First-principles data

DD-r2SCANH with spin-orbit coupling gives HfRaS3 in I4/mcm a computed VBM–CBM gap of 2.0 eV.